Calculated properties

- O8 Ti3 Zr1 (C222), neutral $\mathrm{Va_{O}}$ (site 3 of 3), 36 atoms per supercell: r2SCAN (remark: doubtful: the moment doesn't fit the electron count, so bands are partly filled on this k-mesh) cell spin magnetic moment 1.551 Bohr magnetons, largest on-site spin moment 0.180 Bohr magnetons